DFT results

NbGa [P2₁/m]
functional: DFT (LDA)
volume: 16 Å³/atom

ordered Ba₀.₅Ca₀.₅PtO₃ [Amm2]
functional: SevenNet-l3i5 (machine-learned potential)
transverse speed of sound in a polycrystal: 2.486 km/s
elastic Debye temperature: 351.9 K

L12 Pt₃In [Pm-3m], (111)-plane biaxial strain: +0.8%
functional: DFT-HSE06
density of states within about 0.2 eV of the Fermi level: 0.578 states/eV per atom
mean Fermi velocity: 4.956 10⁵ m/s
energy relative to the unstrained cell: 2.112 meV/atom
mean in-plane stress, positive in tension: 2.555 GPa

LiSrP [P-6m2], -2.4% biaxial strain in the (11-20) plane
functional: DFT-PBEsol
remark: without LO-TO splitting
highest zone-center phonon frequency: 463 cm-1